First-principles data

We ran r2SCAN+rVV10 on NaBP₂O₇ in Cmce, #64 and found that its heat of formation is -2.44 eV atom⁻¹. We ran DFT (r2SCAN) on SrPtSi in I4₁md, #109 and found that its heat of formation is -0.97 eV atom⁻¹. When Be₂PdS₃ in P4̄m2, #115 is calculated with DFT (r2SCAN), the heat of formation is -0.96 eV atom⁻¹. We ran r2SCAN+rVV10 on RaSeO₃ in Pm3̄m, #221 and found that its heat of formation is -1.62 eV atom⁻¹. When SrPb(CO₃)₂ in R3m, #160 is calculated with DFT (PBEsol), the heat of formation is -1.88 eV atom⁻¹. When PbSb₂Se₂S₂ in R3̄m, #166 is calculated with r2SCAN+rVV10, the heat of formation is -0.38 eV atom⁻¹. We ran DFT (r2SCAN) on Sc₄Au₃In in Im3̄m, #229 and found that its heat of formation is -0.76 eV atom⁻¹. We ran r2SCAN+rVV10 on Cs₂KSb in F4̄3m, #216 and found that its heat of formation is -0.57 eV atom⁻¹. When HfAu₄ in I4/m, #87 is calculated with DFT (r2SCAN), the heat of formation is -0.42 eV atom⁻¹. We ran DFT (PBEsol) on ZrO(SO₄) in I4̄m2, #119 and found that its heat of formation is -2.25 eV atom⁻¹. When VSiAs in I4mm is calculated with DFT (r2SCAN), the heat of formation is -0.26 eV atom⁻¹. We ran r2SCAN+rVV10 on Hf₂TiSiO₈ in I4̄, #82 and found that its heat of formation is -3.54 eV atom⁻¹. When sulphotsumoite (Bi₃Te₂S) is calculated with r2SCAN+rVV10, the heat of formation is -0.23 eV atom⁻¹. We ran DFT (r2SCAN) on NbNi₅Ga₄ in R3̄m, #166 and found that its heat of formation is -0.37 eV atom⁻¹. We ran DFT (r2SCAN) on Mg₁₁Hg₄In₃ in Fm3̄m, #225 and found that its heat of formation is -0.09 eV atom⁻¹. We ran hybrid DFT (HSE06) on BaS₂O₃ in Pnma, #62 and found that its heat of formation is -1.85 eV atom⁻¹. When Sc₂Se₃ in Immm, #71 is calculated with DFT (r2SCAN), the heat of formation is -1.94 eV atom⁻¹. We ran r2SCAN+rVV10 on Sc₄N₂S₃ in C2/m, #12 and found that its heat of formation is -2.18 eV atom⁻¹. We ran DFT (PBEsol) on MgAuAl₂ in Cmcm, #63 and found that its heat of formation is -0.40 eV atom⁻¹. When Ba2MgF6 in I4/mmm is calculated with r2SCAN+rVV10, the heat of formation is -4.12 eV atom⁻¹. When BaSrPd₂H₄ in P4/mmm, #123 is calculated with DFT (r2SCAN), the heat of formation is -0.57 eV atom⁻¹. When SrMgAu in Pnma, #62 is calculated with DFT (r2SCAN), the heat of formation is -0.63 eV atom⁻¹. We ran DFT (r2SCAN) on BaReH₉ in P6₃/mmc, #194 and found that its heat of formation is -0.35 eV atom⁻¹. We ran DFT (r2SCAN) on NaPdSn in Pnma, #62 and found that its heat of formation is -0.44 eV atom⁻¹. We ran DFT (r2SCAN) on Mg₃In in P6₃/mmc, #194 and found that its heat of formation is -0.11 eV atom⁻¹. We ran DFT (r2SCAN) on Na8Ga26N25 in P3m1 and found that its heat of formation is -0.52 eV atom⁻¹. When CaWN₃ in P1, #1 is calculated with DFT (PBEsol), the heat of formation is -0.75 eV atom⁻¹. We ran DFT (r2SCAN) on Na3SrNiGe in P4/nmm and found that its heat of formation is -0.25 eV atom⁻¹. We ran r2SCAN+rVV10 on Cs₂KScI₆ in Fm3̄m, #225 and found that its heat of formation is -1.62 eV atom⁻¹. When Cs2NaBAs2 in C2/m is calculated with r2SCAN+rVV10, the heat of formation is -0.46 eV atom⁻¹. We ran DFT (r2SCAN) on Li₂CaPt₂ in I4/mmm, #139 and found that its heat of formation is -0.60 eV atom⁻¹. We ran DFT (r2SCAN) on Ni₂Ga₃ in P3̄m1, #164 and found that its heat of formation is -0.43 eV atom⁻¹.